{"compound": "triclinic Sn2LiCl5", "space_group": "P1", "method": "PBEsol", "volume [Å^3/atom]": 26.7}